First-principles data

Task: estimate the r2SCAN on r2SCAN+rVV10 geometries result for the adsorbed product of the step H2O → OH* + H* (H2O dissociates at a bond to H) on clean Ru(0001) surface (0.99 nm⁻² coverage) (remark: the product may have lower forms).
Answer: Φ (with adsorbate) 4.59 eV

Q: What does r2SCAN + T-matrix and Boltzmann transport give for a hafnium atom occupying an aluminum lattice site (Hf_{Al}) in α-aluminum oxide [R-3c] (defect charge +1, conc. 1E20 cm-3, w/o free-carrier scattering, directional avg.) (remark: this method missed its lab check on dopants that give free carriers; the defect's scattering is probably a little low; may not be converged in the phonon mesh)?
A: The loss of lattice thermal conductivity (LTC) at 300 K is 33 % and the increase in inverse thermal conductivity at 300 K is 12 m K/kW.

Task: estimate the optB88-vdW//PBE0-D3(BJ) result for the gas-phase reaction CH3CH(CH3)CHC(CH3)CH3 → CH3CHCHC(CH3)CH3 + CH3.
Answer: molar enthalpy of reaction at 298 K 280.2 kJ mol⁻¹

Q: What does r2SCAN+rVV10 give for a free-standing (101) film of 8 cation layers cut from polar orthorhombic (Pca21) ZrO2 (polar axis c, 1×2 cell, with 3 × (OH⁻ added on the positive face and H⁺ added on the negative face) per 74 Å² cell) (remark: not checked against measurements)?
A: The average Bader charge on the cations of cation plane 7, counting from the surface with positive polarization charge is 2.67 e and the average Bader charge on the cations of cation plane 8, counting from the surface with positive polarization charge is 2.61 e.

Task: estimate the LAK on r2SCAN geometries result for an In atom (bonded to 4 O and 1 H; to 5 O without the defect; 1.92 Å from the defect) at an O vacancy holding one H (charge +1; as H on metal; the missing O was bonded to 2 In and 1 Ga; nearest metals In at 2.0 Å, In at 2.2 Å, Ga at 2.9 Å, Ga at 3.1 Å and Zn at 3.2 Å) in underdense amorphous InGaZnO4 of density 5.53 g/cm³ (remark: such values missed their lab check, which had only other elements; a learned potential made the glass).
Answer: nuclear quadrupole interaction constant C_Q(¹¹⁵In) 235 MHz

Task: estimate the harmonic transition-state theory on optB88-vdW//rev-vdW-DF2 result for SiHCH2CHCH2_ads → SiCH2CHCH2_ads + H_ads on silicon-terminated CoSi2(111) (remark: the same calculation in rev-vdW-DF2 missed its lab check on barriers).
Answer: lg(k_fwd/s⁻¹) at 200 °C 4.8, lg(k_fwd/s⁻¹) at 300 °C 6.4, lg(k_fwd/s⁻¹) at 400 °C 7.6 and log10 of the reverse rate constant in s⁻¹ at 300 °C, per site at unit coverages 4.5

Task: estimate the r2SCAN+rVV10 result for the band of the bend of OH bonded to Hf (mixed with the torsion of OH bonded to Hf; 2 modes per cell) at the reacting site before the step Mo(CO)6 → Mo(CO)5* + CO on hydroxylated monoclinic HfO2(-111), with 2.3 terminal OH and 2.3 bridging OH per nm² (1.3 nm² cell) (remark: not checked against measurements; less sure, as it couples to atoms that were held).
Answer: IR intensity per cell from the dynamic dipole normal to the surface 65 km/mol

Q: What does scalar-relativistic MP2 give for the isolated neutral Ca–Ca diatomic system (lowest unrestricted SCF solution located) (remark: unlike r2SCAN's)?
A: The number of spin-up minus spin-down electrons with the atoms 0.35 Å apart is 0.00.

Q: What does HSE06-D3(BJ) on r2SCAN+rVV10 geometries give for an antiparallel bilayer of H-WTe2 on H-MoTe2 in AbA AcA stacking (site letters run upward, cations lowercase and anions uppercase, layers constrained to equal in-plane lattice constants) (remark: not checked against measurements; sensitive to the layer spacing, which this method didn't relax)?
A: The total energy relative to the AbA BaB configuration is 195.34 meV per unit cell.

Q: What does B2GP-PLYP-D3(BJ)//ωB97X-D3(BJ) give for the gas-phase dissociative ionization e⁻ + triazole → C2H2N3⁺ (SMILES C1=NC=N[N]1) + H + 2 e⁻ (parent molecule: 1,2,4-triazole) (remark: this method's mean absolute error is over its lab check's limit; a ground state's spin is unsure)?
A: The thermodynamic threshold (T = 0 K) is 14.82 eV.

Task: estimate the HSE06 result for AlN (wurtzite), Be content 8.33% and Si content 8.33% of cation sites (zero stress, one Al40Be4Si4N48 special quasirandom structure (SQS)).
Answer: √(C_33^D/ρ) 11.03 km/s

Task: estimate the r2SCAN+rVV10 result for t-BaTiO3(001) (space group P4mm) between Ni-terminated NiAl(001) electrodes in short circuit (16 cation planes thick, ending in TiO2 below and BaO above, CsCl-type NiAl strained to fit the film, abrupt single-domain model, polarized toward the top interface, planes counted from the interface that the polarization points away from) (remark: not checked against measurements).
Answer: out-of-plane polar displacement of cations relative to anions in cation layer 7 0.14 Å, out-of-plane polar displacement of cations relative to anions in cation layer 8 0.12 Å, out-of-plane polar displacement of cations relative to anions in cation layer 9 0.14 Å, out-of-plane polar displacement of cations relative to anions in cation layer 10 0.13 Å, out-of-plane polar displacement of cations relative to anions in cation layer 11 0.14 Å and out-of-plane polar displacement of cations relative to anions in cation layer 12 0.13 Å

Q: What does transition-state theory on r2SCAN+rVV10 give for the reaction [C5H4N]* + Mo(NtBu)2(NMe2)2 → NMe2* + [C5H4N]Mo(NtBu)2(NMe2)* (Mo(NtBu)2(NMe2)2 = bis(tert-butylimido)bis(dimethylamido)molybdenum) at a full inhibitor layer of pyridine (bound by pyridine → C5H4N* + ½ H2; 4.5 per nm²), less one molecule per cell, on TiN(100) (clean surface) (1.78 nm² surface unit cell, gas-phase pressure of 10 Pa) (remark: not checked against measurements; from a constrained structure, not a true saddle; the final products' energy is unknown; with estimated vibrations)?
A: The log10 of the net rate per site in s⁻¹ at 150 °C, ignoring competing reactions is -46.6, the log10 of the net rate per site in s⁻¹ at 250 °C, ignoring competing reactions is -39.1 and the log10 of the net rate per site in s⁻¹ at 350 °C, ignoring competing reactions is -34.0.

Task: estimate the r2SCAN+rVV10 result for MeNH2 adsorbed on bare Rh(111) (molecular adsorption, coverage 1.01 nm⁻²).
Answer: Bader net charge on the adsorbed molecule or its fragments 0.18 e and ΔΦ_ads -1.05 eV

Task: estimate the unimolecular rate theory on ωB97M(2)//PBE0-D3(BJ) result for gaseous Ir(hfac)(CO)2 (10 Pa in 100 Pa of N2, hfac: hexafluoroacetylacetonate) (remark: the same calculation in ωB97M-V missed its lab check on main-group rates).
Answer: log k upper limit (base 10, k in s⁻¹) for total one-step unimolecular decomposition at 100 °C -22.1, log k upper limit (base 10, k in s⁻¹) for total one-step unimolecular decomposition at 200 °C -13.8, log k upper limit (base 10, k in s⁻¹) for total one-step unimolecular decomposition at 300 °C -8.2, log k upper limit (base 10, k in s⁻¹) for total one-step unimolecular decomposition at 400 °C -4.3 and temperature where the upper bound to the summed rate of one-step unimolecular decomposition pathways equals 0.01 s⁻¹ 475 °C

Task: estimate the CCSD(T)//ωB97X-D3(BJ) result for the dissociation of an isolated ScOCl molecule into ScCl and O⁻ upon capture of a free electron (remark: not checked against measurements; a ground state's spin is unsure).
Answer: thermodynamic threshold (T = 0 K) 5.71 eV

Q: What does r²SCAN give for the hydrogen-hydrogen pair (H_{i}–H_{i}) in BN (boron nitride) [F-43m] (charge 0, atom: B with 2 H at 1.09 to 1.44 Å and 3 N at 1.54 Å, 1.1 Å from the defect)?
A: The B Bader charge q (ground state) is 2.04 e and the Δq_Bader(B) relative to the pristine bulk is -0.15 e.

Task: estimate the r2SCAN ΔSCF on r2SCAN+rVV10 geometries result for a C atom (in C2H5; bonded to 3 H and C) of reacted GaEt3 (split into C4H10Ga (on O) and C2H5 (on Si)) on dried amorphous SiO2, with strained, exposed Si and 1.4 free OH per nm² (coverage 0.69 per nm²) (remark: not checked against measurements; one small patch, and a learned potential made the glass; the surface is metastable, as it has a lower form; other products may be lower).
Answer: C 1s core-level shift (CLS) referenced to the C atom with 3 H and one C as neighbors in an isolated GaEt3 molecule 0.55 eV, initial-state part of the C 1s shift (relative to C bonded to 3 H and C in gaseous GaEt3) 1.21 eV and final-state (screening) part of the C 1s shift (relative to C bonded to 3 H and C in gaseous GaEt3) -0.66 eV

Q: What does ωB97M-V//ωB97X-D3(BJ) give for the gas-phase reaction HfI4 + Si(NH2)(OSiH3)3 → Hf(NH2)I3 + SiI(OSiH3)3 (second reactant: a molecular model of an amino group on oxide; surface modeled: silicon oxynitride) (remark: not checked against measurements; the saddle lies below the separated products; another of the model's groups binds in the highest saddle, which may lie too low)?
A: The ΔH‡ (298 K, singlet path, vs. separated reactants) is 10.8 kJ mol⁻¹.

Task: estimate the ωB97M-V/SMD//B3LYP-D4 result for the aqueous cleavage of the Si-O bond of Si(OPO(OH)2)(OSiH3)2-OSiH3 (a cluster model of SiO2) by HF2⁻ (3 further explicit waters, etchant at 1 mol/L, associative path) (remark: this method missed its lab check).
Answer: relative Gibbs energy of the post-reaction complex (25 °C, separated reactants as zero) -16.0 kJ mol⁻¹

Task: estimate the r²SCAN result for an O atom (bonded to 1 In and 2 Ga; 3.11 Å from the defect) at interstitial H (charge +1; as a hydroxyl; nearest metals Ga at 2.4 Å, In at 2.7 Å, Ga at 2.8 Å, Ga at 3.0 Å and In at 3.2 Å) in non-crystalline In-Ga oxide of metal composition In:Ga = 2:1 (remark: such values missed their lab check; a learned potential made the glass).
Answer: nuclear quadrupole coupling constant C_Q of ¹⁷O 2.27 MHz and quadrupolar asymmetry parameter η_Q 0.35

Task: estimate the scalar-relativistic r2SCAN result for a two-atom system of uncharged Ag and Ta in free space (lowest-energy electronic state found).
Answer: relative energy E_rel of the second-lowest vs. the lowest electronic configuration found at 1.6 Å 0.53 eV, relative energy E_rel of the second-lowest vs. the lowest electronic configuration found at 1.8 Å 0.18 eV, relative energy E_rel of the second-lowest vs. the lowest electronic configuration found at 2.2 Å 0.07 eV and relative energy E_rel of the second-lowest vs. the lowest electronic configuration found at 2.4 Å 0.08 eV

Q: What does DD-r2SCAN give for carbon at an interstitial site (C_{i}) in diamond-cubic germanium [Fd-3m] (net magnetization 0 μB (q = 0), 1 μB (q = -1)) (remark: the spin is unsure; a lower electronic state was found; such values missed their lab check)?
A: The vertical photoionization energy for hole emission from charge state 0 is 0.70 eV.

Task: estimate the ωB97M-V//ωB97X-D3(BJ) result for Te(NCO)⁺ formation from gas-phase TeCl(NCO) (e⁻ + TeCl(NCO) → Te(NCO)⁺ + Cl + 2e⁻) (remark: not checked against measurements).
Answer: thermodynamic threshold (T = 0 K) 11.27 eV